Calculated properties

- MgAg6Bi (P-6m2), Cd dopant on an Ag site (site 2 of 2), 1 in 18: r2SCAN-L (remark: doubtful: it includes the strain energy of another functional's geometry) substitution energy -0.06 eV
- tetragonal spinel GeCu2O4, P dopant on a Cu site, 1 in 8: HSE06 (remark: doubtful: the moment doesn't fit the electron count, so bands are partly filled on this k-mesh) calculated gap between filled and empty levels 0.000 eV, net spin moment of the cell 0.501 μB, largest spin moment on one atom 0.778 μB
- MgInBr3 (Pnma), Te dopant on a Br site (1-fold site), 8.33% Te: r2SCAN (remark: doubtful: the moment doesn't fit the electron count, so bands are partly filled on this k-mesh) calculated widest gap near the Fermi level 0.761 eV, calculated gap between filled and empty levels 0.000 eV
- Sc2TiPt9 (P4/mmm), neutral vacancy on the Pt sublattice (site 3 of 4), 24-atom cell: BEEF-vdW density of states within about 0.4 eV of the Fermi level 0.547 states/eV per atom
- IrAl3 (P63/mmc), Hf dopant on an Ir site, 25% Hf: HSE06 density of states within about 0.4 eV of the Fermi level 0.221 states/eV per atom
- NbCo2Ni (R-3m): PBEsol+DMFT largest lasting moment of a d shell in the paramagnet 0.226 μB, largest instantaneous moment of a d shell 1.736 μB, mass enhancement of the quasiparticles 1.512
- HfZrTi2Se8 (C2/m), two-dimensional (2D) nanosheet, 1 layer: r2SCAN+rVV10 cleavage energy 0.33 J/m2
- Sc4STe5 (C2/m), (010) surface, 7.8 Å film: PET-OMAD-S (machine-learned potential) surface energy 0.60 J/m2
- SnSi7GeC (Cm): BLYP density of states within about 0.4 eV of the Fermi level 0.090 states/eV per atom
- Nb4Se3S5 (Cm): LDA (remark: doubtful: it includes the strain energy of another functional's geometry) formation energy -1.03 eV/atom
- Ta2Co3Au2 (R-3m): MACE-MPA-0 (machine-learned potential) shear modulus (Hill average) 54.68 GPa, Young's modulus (Hill average) 147.2 GPa, elastic constant C11 246.1 GPa, elastic constant C12 143.4 GPa, elastic constant C13 105.4 GPa, elastic constant C33 238.9 GPa
- CrAl2, thin (001)-oriented layer, about 12 Å thick, with Mg for the outermost Al: HSEsol calculated band gap 0.00 eV